Calculated properties

crystal & space group & case & method & remark & result \\
\hline
rhombohedral Ba$_{3}$GeS$_{2}$O$_{3}$ & R3m, no. 160 & - & mBEEF & doubtful: the cell and its end members may not have kept one structure & excess enthalpy over a mechanical mixture of P$\bar{4}$3m Ba$_{3}$GeO$_{5}$ and P$\bar{4}$3m Ba$_{3}$GeS$_{5}$ 23.94 meV atom⁻¹ \\
tetragonal Ga$_{2}$MoWO$_{8}$F$_{2}$ & P$\bar{4}$m2, no. 115 & -1.6% strain applied along the [100] axis & GGA-PBEsol & - & lowest ω$_{opt}$(Γ) (< 0 if imaginary) -83.19 cm^-1 \\